DFT results

We ran DFT (PBEsol) on vacancy-ordered double perovskite Rb2SnBr6 (Fm-3m) (+2.25% biaxial strain in the (001) plane, other dimensions held) and found that its strain energy per atom is 2.421 meV atom⁻¹ and its average in-plane stress (σxx + σyy)/2 (tensile > 0) is 0.532 GPa.
We ran MVS on Zn2GeSiN4 (I-42m) (-3% uniaxial strain along [001]) and found that its calculated energy gap is 2.6 eV.
We ran hybrid DFT (HSE06) on silver tetrachloroaluminate (I-4) and found that its unit cell dimension a is 6.055 Å, its lattice constant c is 10.39 Å, its ρ is 2.412 g/cm3 and its ⟨dNN⟩ is 2.228 Å.
We ran SevenNet-0+D3(BJ) (machine-learned potential) on gallium bismuth chloride (GaBiCl6) (P312) (remark: without LO-TO splitting) and found that its maximum zone-center phonon frequency (no LO-TO splitting) is 263 cm⁻¹.
When MnReIr10 (C2/m) is calculated with DFT (PBEsol) (remark: doubtful: it relaxed to a cell whose proportions differ from the given one's by over 8%), the V/N is 14 Å³/atom.
When Ba2ZrSnO6 (P4/mmm) is calculated with DFT (PBEsol), the electron effective mass is 0.31 m_0.
We ran optB86b-vdW on lead cadmium tin telluride (Pb3CdSnTe5) (R3m) (remark: doubtful: the gap is so narrow that the bands may be inverted) and found that its orientationally averaged effective hole mass (harmonic average) is 0.176 m_0.
When lithium copper titanium telluride (LiCu3TiTe4) (P-43m) is calculated with DFT (r2SCAN), the minimum optical phonon frequency ω_min at the Γ point (imaginary modes negative) is 59.90 cm⁻¹.
We ran DFT (PBEsol) on C11b Zr2Pd and found that its ρ is 8.234 g/cm3, its ⟨dNN⟩ is 2.871 Å, its unit cell dimension a is 3.315 Å, its lattice constant c is 10.61 Å and its average distance from the Zr site to its 14 nearest neighbors is 3.142 Å. In experiments on it, a = 3.299, c = 10.88 Å (C11b). In experiments on Zr2Pd (amorphous), the density is 7.97 g/cm³ (melt-spun metallic glass, nominal composition).
When Ca2In4S5O3 (Cm) is calculated with r²SCAN+D3(BJ)-ATM, the orientationally averaged effective hole mass (harmonic average) is 0.740 m_0.
We ran DFT (PBEsol) on NbNi intermetallic (P2_1/m) (on the lattice of MoNi) and found that its ⟨dNN⟩ is 2.496 Å and its average distance from the Nb site to its 14 nearest neighbors is 2.753 Å.
We ran DFT (PBEsol) on LaPtGe2Si (I4mm) and found that its out-of-plane (c-axis) ρλ product is 38.86 10⁻¹⁶ Ω m².
We ran DFT (r2SCAN) on GaAlB3N5 (R3m) (+1.5% biaxial strain in the (0001) plane, other dimensions held) and found that its ⟨dNN⟩ is 1.630 Å, its min. Al–1NN distance is 1.802 Å and its longest Al–neighbour distance in the first coordination sphere is 1.881 Å.
When HfNb2V3N6 (P312) is calculated with DFT (PBEsol), the density of states within about 0.4 eV of the Fermi energy is 0.451 states/eV per atom, the spin polarization near the Fermi level is -2.06 %, the GH is 195.4 GPa, the Young's modulus (Voigt–Reuss–Hill average) is 483.4 GPa, the single-crystal elastic constant C11 is 479.0 GPa and the single-crystal elastic constant C12 is 183.7 GPa.
When CdAlAsS (R3m) is calculated with DFT (PBEsol) (remark: doubtful), the εs is 11.
When Cs2NaTaTe2Se2 (C2) is calculated with SCAN, the orientationally averaged effective hole mass (harmonic average) is 0.988 m_0 and the energy of mixing ΔE_mix (reference states: Cs2NaTaSe4 and Cs2NaTaTe4, both in space group I-42m) is -0.482 meV atom⁻¹.
We ran HSE06+BSE on Cs2LiSbCl6 (Fm-3m) (on the lattice of Cs2LiYCl6) and found that its refractive index at 589 nm including excitonic effects is 2.104.
When Zr2In intermetallic (I4/mmm) is calculated with BLYP, the minimum optical phonon frequency ω_min at the Γ point (imaginary modes negative) is 82.29 cm⁻¹.
When yttrium scandium aluminum nitride (YScAlN3) (P3m1) (-1.6% uniaxial strain along [1-100]) is calculated with DFT (r2SCAN) (remark: without LO-TO splitting), the maximum zone-center phonon frequency (no LO-TO splitting) is 688 cm⁻¹.
We ran HSE06+D3 on CdAt2 (P42/nmc) and found that its calculated energy gap is 2.1 eV.
We ran DFT (r2SCAN) on calcium tin arsenide (Ca4SnAs) (P4/mmm) and found that its out-of-plane (c-axis) ρλ product is 27.47 10⁻¹⁶ Ω m².
When Y2Rh3Cu (R-3m) is calculated with MACE-MPA-0 (machine-learned potential), the single-crystal elastic constant C44 is 32.24 GPa, the isotropic Poisson ratio (VRH) is 0.355, the speed of sound (longitudinal, polycrystalline) is 4.559 km s⁻¹, the polycrystalline shear wave velocity is 2.159 km s⁻¹ and the Debye temperature from elastic constants is 276.8 K.
We ran HISS+SOC on lead mercury sulfide (PbHgS2) (P2_1/m) (on the lattice of PbSnS2) and found that its calculated energy gap is 1.0 eV.
We ran AM05 on La2IrAg intermetallic (P2_1/m) (remark: doubtful: it includes the strain energy of another functional's geometry) and found that its heat of formation is -0.5 eV per atom.
When C54 TiSi2 (Fddd) (-3.6% biaxial strain in the (001) plane) is calculated with MS-PBEl, the density of states within about 0.2 eV of the Fermi energy is 0.348 states/eV per atom, the strain energy per atom is 42.64 meV atom⁻¹ and the average in-plane stress (σxx + σyy)/2 (tensile > 0) is -14.77 GPa.
We ran DFT (r2SCAN) on MgGeS2 (R-3m) (remark: doubtful) and found that its electron effective mass is 0.30 m_0.
We ran r²SCAN+rVV10 on germanium monotelluride (Cmc2_1) (on the lattice of SiTe) and found that its density of states within about 0.2 eV of the Fermi energy is 0.173 states/eV per atom and its ⟨vF⟩ is 3.412 10⁵ m/s.
When In2SbSe (P4/mmm) is calculated with MACE-MPA-0 (machine-learned potential), the V/N is 27 Å³/atom.
We ran DFT (PBEsol) on RbAuSeTe2 (C2/c) and found that its bulk modulus is 17 GPa.
When Mg3Rh2Cu intermetallic (P4/mmm) is calculated with rSCAN, the heat of formation is -0.4 eV per atom.
When hafnium titanium nitride (Hf3TiN4) (P4/mmm) is calculated with rev-vdW-DF2, the density of states within about 0.2 eV of the Fermi energy is 0.357 states/eV per atom.
We ran DFT (r2SCAN) on gadolinium copper manganese germanide (GdCuMnGe2) (I-4m2) (-2.4% biaxial strain in the (100) plane) and found that its V/N is 17 Å³/atom.